First-principles data

PBEsol on r2SCAN+rVV10 geometries run on freestanding (100)-oriented Hf0.5Zr0.5O2 thin film 6 cation layers thick, cut from the ferroelectric orthorhombic Pca2_1 phase, polar axis c, Hf and Zr in alternate planes, 1×2 cell, bare, doped with 1 Ta for Hf and 1 N for O per 51 Å² cell, dopants in the outermost cation layer at the face with the lower vacuum level before doping (remark: not checked against measurements; the doped film is only metastable) finished: solution energy for uptake of monoclinic TaON and release of monoclinic HfO2 = -0.107 eV per Ta, vacuum-level step of the doped film minus that of the undoped film (each as the originally higher-level face minus the other) = 0.23 eV
LDA on r2SCAN+rVV10 geometries run on freestanding (001)-oriented ZrO2 thin film 6 cation layers thick, cut from the ferroelectric orthorhombic Pca2_1 phase, P along c, 1×2 supercell, 2 × (OH⁻ on the P+ face, H⁺ on the P− face), 1 Ta_Zr and 1 N_O per 53 Å² cell, dopants in the surface cation layer of the P− face (remark: not checked against measurements) finished: solution energy for uptake of monoclinic TaON and release of monoclinic ZrO2 = -0.356 eV per Ta